{"formula": "cyclo[CH(SiI)CHCHCHCH](ads) → cyclo[CH(Si)CHCHCHCH](ads) + I(ads) on the Ni-terminated (100) surface of δ-Ni2Si, indexed with b < a < c", "xc": "harmonic transition-state theory on r2SCAN+rVV10//rev-vdW-DF2", "remark": "the same calculation in rev-vdW-DF2 missed its lab check on barriers", "log10 of the forward rate constant in s⁻¹ (200 °C)": 10.1, "log10 of the forward rate constant in s⁻¹ (300 °C)": 10.5, "log10 of the forward rate constant in s⁻¹ (400 °C)": 10.8, "log10 of the backward rate constant in s⁻¹ (300 °C, per site at unit coverages)": 1.9}
{"formula": "first transition state in the aqueous cleavage of the In-O bond of In(OH)2(H2O)-OIn(OH)2(H2O) (a cluster model of In2O3) by NH2OH (by its O)", "case": "3 further explicit waters, etchant at 1 mol/L, a path on which the metal first binds the new group; at this point: In-O forms", "xc": "B3LYP-D4/C-PCM", "In-O distance (bond to the leaving group) [Å]": 2.123, "magnitude of the imaginary frequency [cm-1]": 91, "In-O distance (forming bond) [Å]": 3.016, "angle between the forming bond and the bond to the leaving group [degrees]": 83}
{"formula": "the gas-phase dissociative electron attachment e⁻ + AcOEt → OEt⁻ + CH3CO", "case": "parent molecule: ethyl acetate", "xc": "CCSD(T)//ωB97X-D3(BJ)", "remark": "not checked against measurements", "thermochemical threshold energy at 0 K [eV]": 2.59}
{"formula": "single Na atom on S-deficient freestanding monolayer 1H-NbS2, one S atom removed from the top surface", "xc": "RPBE on rev-vdW-DF2 geometries", "remark": "the same calculation in r2SCAN+rVV10 missed its lab check", "energy relative to the free atom (at the transition state for passing through) [eV]": 1.75, "energy relative to an adatom on the pristine sheet (at the transition state for passing through) [eV]": 4.61}
{"formula": "borophosphosilicate glass (Si28B6P4O75, B:P:Si = 3:2:14)", "case": "one CH4 molecule, at one cell's bottleneck, in a ring of 5 Si, 2 B and 7 O atoms, centred 1.98 Å from the nearest atom of the undisturbed glass, closest contact H to O 2.03 Å, at the transition state", "xc": "r2SCAN+rVV10", "remark": "the glass is a bond-switching model; bonds of the glass change; counted from a lower form of the glass", "Bader charge of the molecule [e]": 0.00, "longest bond length in the molecule [Å]": 1.087, "largest displacement of an atom of the glass [Å]": 2.35, "strain energy of the glass [eV]": 1.01}
{"formula": "neutral Co atom interacting with a neutral Au atom in vacuum", "case": "lowest electronic state found, relative to the separate atoms", "xc": "scalar-relativistic r2SCAN", "remark": "not checked against measurements", "interaction energy (0.35 Å apart) [eV]": 7590.2, "interaction energy (0.4 Å apart) [eV]": 5146.5, "interaction energy (0.45 Å apart) [eV]": 3616.2, "interaction energy (0.5 Å apart) [eV]": 2607.5, "interaction energy (0.6 Å apart) [eV]": 1392.9, "interaction energy (0.7 Å apart) [eV]": 760.8}
{"formula": "gas-phase reaction MoCp(allyl)(CO)2 + H2 → Mo(allyl)H(CO)2 + CpH", "xc": "PBE0-D3(BJ)", "remark": "not checked against measurements", "reaction enthalpy at 298 K [kJ/mol]": 276.5, "reaction entropy at 298 K and 1 bar [J/(mol K)]": 80}
{"formula": "α-quartz SiO2", "sg": "P3221", "case": "C on Si's site next to Zr on Si's site, charge 0, atom: Zr with 4 O at 1.93 to 1.97 Å, part of the defect", "xc": "PBEsol ΔSCF on r2SCAN geometries", "remark": "such values missed their lab check, which had only other elements", "core-level Zr 3d binding-energy shift (relative to Zr on Si's site at charge 0) [eV]": 0.16}
{"formula": "atomic H adsorbed on Al/Ni-terminated NiAl(110) precovered with 0.6 Ni(Cp) per nm²", "case": "1.64 nm² cell", "xc": "RPBE//rev-vdW-DF2", "remark": "the same calculation in rev-vdW-DF2 missed its lab check on clean surfaces; the clean surface's cell may differ in width", "change in adsorption energy from the clean surface (positive if weaker) [eV]": -0.04}
{"formula": "interstitial O in non-crystalline In-Zn oxide of metal ratio In:Zn = 1:2", "case": "at a site where it rests at charge 0 as a peroxide ion, with O bonded to In at 2.18 Å, In at 2.23 Å, In at 2.32 Å, and O bonded to Zn at 2.02 Å, Zn at 2.05 Å, Zn at 2.27 Å", "xc": "HSE06 (relaxed in HSE06)", "remark": "a learned potential made the glass; not checked against measurements, and a related check on crystals missed; one site in one model; includes a lasting rearrangement of the glass; a lower form of another sort isn't counted", "effective correlation energy U [eV]": -0.90}
{"formula": "amorphous Al2O3 with 7.2 OH per nm²", "case": "reaction O-H* + SiH4 → O-SiH3* + H2, 1.11 nm² cell, gas at 10 Pa", "xc": "transition-state theory on r2SCAN+rVV10", "remark": "this method missed its lab check on sticking probabilities; a higher saddle may lie on the way; an unconfirmed saddle; an upper limit; from a constrained structure, not a true saddle; includes a surface proton's move; one patch of a glass that a learned potential made; other bonds change too; the slab has a lower form", "log10 of the net rate per site in s⁻¹, ignoring competing reactions (150 °C)": -2.5, "log10 of the net rate per site in s⁻¹, ignoring competing reactions (250 °C)": -1.8, "log10 of the net rate per site in s⁻¹, ignoring competing reactions (350 °C)": -1.3, "log10 of the net rate per site in s⁻¹, ignoring competing reactions (450 °C)": -0.9}
{"formula": "InGaZnO4", "sg": "P2/m", "case": "W on In's site next to a vacancy of Ga, Ga and Zn ordered in rows, charge +2, spin 1, on the In site with 6 O at a mean 2.19 Å, about C1 symmetry, nucleus: O with 1 Ga at 1.88 Å and 1 Zn at 1.98 Å, 3.6 Å from the atom with the most spin", "xc": "HSE", "isotropic ¹⁷O hyperfine coupling a [MHz]": -23.4, "axial ¹⁷O hyperfine coupling b (A∥ = a + 2b) [MHz]": -62.0, "quadrupole coupling eQVzz/h of ¹⁷O [MHz]": -13.8, "field-gradient asymmetry η": 0.44, "net spin on the atom (in its Voronoi cell) [electrons]": 0.829, "net s spin on the atom (in its PAW sphere) [electrons]": 0.012}
{"formula": "ZnS (zinc monosulfide)", "sg": "#216", "case": "coherent twin interface on the (111) plane, a rotation twin, under 2% tensile biaxial strain in the plane, repeated every 34 Å", "xc": "HSE06 on r2SCAN geometries", "remark": "not checked against measurements; a shift away from the gap comes only from the repetition", "computed band gap narrowing [eV]": -0.015, "valence band edge relative to the perfect crystal's [eV]": -0.005, "conduction band edge relative to the perfect crystal's [eV]": 0.010}
{"formula": "Pt_5 on monolayer h-BN", "case": "lowest heaped or upright form", "xc": "r2SCAN+rVV10", "shortest Pt-Pt distance within the cluster [Å]": 2.39, "shortest distance to a surface N atom [Å]": 2.15, "net Bader charge on the cluster [e]": -0.13, "net Hirshfeld spin moment on the cluster [μB]": 2.0, "adhesion energy against the free cluster frozen in this shape (positive if bound) [eV]": 2.84}
{"formula": "transition state in the aqueous cleavage of the Ge-S bond of GeH2(OH)-SGeH3 (a cluster model of GeS2) by H3PO4", "case": "3 further explicit waters, etchant at 1 mol/L, direct path with no adduct; at this point: Ge-O forms, Ge-S breaks and 2 H transfers", "xc": "ωB97M-V/SMD//B3LYP-D4", "Ge-S Wiberg bond order (bond to the leaving group)": 0.34, "intrinsic atomic orbital charge on the central Ge [e]": 1.07, "intrinsic atomic orbital charge on the leaving S [e]": -0.53, "Ge-O Wiberg bond order (forming bond)": 0.50}
{"formula": "reaction AlH2(Me-amd)* → AlH2* + Me-amd* on Al-terminated RuAl(100)", "case": "Me-amd: N,N'-dimethylacetamidinate", "xc": "optB88-vdW//rev-vdW-DF2", "remark": "the same calculation in rev-vdW-DF2 missed its lab check; the saddle is mainly another motion than the bond's breaking", "activation barrier from the adsorbed reactant [eV]": 0.56, "energy of the transition state relative to the gas-phase reactant [eV]": -1.93}
{"formula": "adsorbate-free Ru (0001) facet", "case": "Hf atom (in C6H18HfN3; bonded to 3 N, and to 3 Ru of the surface) of the adsorbed product of the step Hf(NMe2)4 → Hf(NMe2)3* + NMe2*, coverage 0.99 per nm²", "xc": "PBEsol ΔSCF on r2SCAN+rVV10 geometries", "remark": "its lab check passed, but had no case like this; its calibration, in a metal, may not carry over; the product may have lower forms; less sure for a transition metal in a compound", "core-level Hf 4f7/2 binding energy (from the Fermi level, calibrated to one measured line) [eV]": 14.70}
{"formula": "gas-phase dissociative ionization e⁻ + LaCp → La⁺ + Cp + 2 e⁻", "xc": "PBE0-D3(BJ)//ωB97X-D3(BJ)", "remark": "not checked against measurements; a ground state's spin is unsure; an atom's spin-orbit lowering may be too small", "thermochemical threshold energy at 0 K [eV]": 9.59}
{"formula": "elementary step MoO2Br2* + * → MoO2Br* + Br* on tetragonal MoSi2(112) with Si termination", "xc": "harmonic transition-state theory on rev-vdW-DF2", "remark": "this method missed its lab check on barriers; the surface itself rearranges", "log10 of the backward rate constant in s⁻¹ (300 °C, per site at unit coverages)": 1.9}
{"formula": "intermediate in the aqueous cleavage of the Ga-Sb bond of Ga(OH)2(H2O)-SbH2 (a cluster model of GaSb) by acid hydrolysis with H3O⁺", "case": "3 further explicit waters, etchant at 1 mol/L, hydrolysis; at this point: with the bond whole and no new group other than water on the metal", "xc": "B3LYP-D4/C-PCM", "Ga-Sb distance (bond to the leaving group) [Å]": 2.660}
{"formula": "sublimation Al2(C6H14NO)2(Me)4(s) → Al2(C6H14NO)2(Me)4(g) (C6H14NO has SMILES CNCC(C)(C)C[O-])", "case": "molecular crystal, space group P21/c, 2 formula units per primitive cell", "xc": "rev-vdW-DF2", "remark": "this method missed its lab check on differences between like compounds; this functional's sublimation energies depend on the pseudopotentials", "static sublimation energy (no vibrations) [kJ/mol]": 147.7, "sublimation enthalpy at 298 K (estimated as the static energy minus 2RT) [kJ/mol]": 142.8, "energy to separate the crystal into unrelaxed molecules [kJ/mol]": 158.7, "energy change of a free molecule on relaxing from its shape in the crystal [kJ/mol]": -10.9}
{"formula": "amorphous In-Ga-Zn oxide (In:Ga:Zn = 2:1:1)", "case": "In atom (bonded to 7 O; 2.99 Å from the defect) at an O vacancy holding two H (charge +2; as one H on metal and a hydroxyl; the missing O was bonded to 3 In and 1 Zn; nearest metals Zn at 1.8 Å, In at 2.1 Å, In at 2.4 Å, In at 2.4 Å and Ga at 3.8 Å)", "xc": "LAK on r2SCAN geometries", "remark": "such values missed their lab check, which had only other elements; a learned potential made the glass; the sign means little, as η is near 1", "quadrupole coupling C_Q of ¹¹⁵In [MHz]": 157}
{"formula": "bare (111) face of copper", "case": "reaction HfCp(NMe2)3 → C11H22HfN3* + H* (by C-H scission; HfCp(NMe2)3 = (cyclopentadienyl)tris(dimethylamido)hafnium) at a full inhibitor layer of iodoethane (bound by EtI → C2H5* + I*; 2.7 per nm²), 1.48 nm² cell", "xc": "rev-vdW-DF2//r2SCAN+rVV10", "remark": "not checked against measurements; a product has no bond to the surface, and might desorb; the inhibitors move aside, over an unknown barrier", "reaction energy (from the separated reactants to the adsorbed products) [eV]": 0.08}
{"formula": "monoclinic HfO2", "sg": "P21/c", "case": "Cr on Hf's site, charge -2, spin 2, about C1 symmetry, nucleus: Cr with 4 O at 1.98 to 2.13 Å, part of the defect and with the most spin", "xc": "PBEsol on HSE06 geometries", "net spin on the atom (in its Voronoi cell) [electrons]": 3.593}
{"formula": "amorphous In-Ga oxide (In:Ga = 3:1)", "case": "O atom (bonded to 2 In and 1 Ga; 2.76 Å from the defect) at an O vacancy holding one H (charge +1; as H on metal; the missing O was bonded to 2 In and 2 Ga; nearest metals Ga at 2.0 Å, In at 2.1 Å, Ga at 2.3 Å, In at 2.7 Å and Ga at 3.3 Å)", "xc": "r²SCAN", "remark": "not checked against measurements; a learned potential made the glass; without the cell's charged background, about 0.2 eV higher per unit of positive charge; with the core hole its sign may differ", "initial-state O 1s binding-energy shift (relative to its element's mean in the defect-free film) [eV]": -0.47, "initial-state O 1s binding-energy shift (relative to the same atom without the defect) [eV]": 0.10}
{"formula": "unsupported (100) nanosheet comprising 6 cationic layers of orthorhombic Pca21-ZrO2", "case": "polar axis c, at +3% biaxial strain, bare", "xc": "r2SCAN+rVV10", "remark": "not checked against measurements; it may have no barrier to the lower form; only metastable; the k-mesh can miss a band edge", "electron affinity (from the bulk band edge, face with the higher vacuum level) [eV]": 3.38, "electron affinity (from the bulk band edge, face with the lower vacuum level) [eV]": 3.23}
{"formula": "the gas-phase ion-pair formation e⁻ + Mg(EtCp)2 → Mg(EtCp)⁺ + EtCp⁻ + e⁻", "xc": "ωB97M-V//ωB97X-D3(BJ)", "remark": "not checked against measurements", "thermochemical threshold energy at 0 K [eV]": 8.13}
{"formula": "α-GeTe", "sg": "R3m", "case": "Zn on Ge's site, with the pure elements as reservoirs", "xc": "r2SCAN+rVV10 with HSE06 band edges", "remark": "not checked against measurements", "formation energy with Fermi level in mid gap [eV]": -0.39, "most stable charge with Fermi level in mid gap [e]": 0.00}
{"formula": "zinc-blende Si0.5Ge0.5", "case": "nearest-neighbor V_Ge–V_Si pair, an ordered alloy, charge -2, spin 1, about Cs symmetry, nucleus: Si with 3 Ge at 2.41 to 2.51 Å, 4.33 Å from the atom with the most spin, mean of 2 alike", "xc": "DD-PBE0 on HSE06 geometries", "net spin on the atom (in its Voronoi cell) [electrons]": 0.040}
{"formula": "non-crystalline In–Ga–Zn oxide with [In]:[Ga]:[Zn] = 4:1:1", "case": "O atom (bonded to 2 In and 1 Ga at 1.80 to 2.23 Å), defect-free, quenched sample 1", "xc": "r²SCAN", "remark": "such values missed their lab check; a learned potential made the glass", "quadrupole coupling C_Q of ¹⁷O [MHz]": 4.61, "field-gradient asymmetry η": 0.86}
{"formula": "reaction 1/2 [RhCl(PF3)2]2(g) + 4/3 Al(CH3)3(g) → RhAl(s) + 1/3 AlCl3(g) + 2 PF3(g) + 4 CH3(g)", "xc": "RPBE//rev-vdW-DF2", "remark": "this method missed its lab check, putting depositions too far uphill", "electronic reaction energy [eV]": 4.50, "reaction free energy with each gas at 1 bar (200 °C) [eV]": 0.98, "reaction free energy with each gas at 1 bar (300 °C) [eV]": 0.35, "reaction free energy with each gas at 1 bar (400 °C) [eV]": -0.27}
{"formula": "bixbyite diindium trioxide", "sg": "#206", "case": "Cr_In defect, on the In site with 6 O neighbours at a mean 2.19 Å, net spin 2 μB at charge +1 and 3 μB at charge 0, in a metastable form at charge 0", "xc": "HISS", "remark": "such values missed their lab check", "vertical emission energy if radiative (electron capture at charge +1) [eV]": 0.70, "vertical photoionization energy (electron release from charge 0) [eV]": 3.12}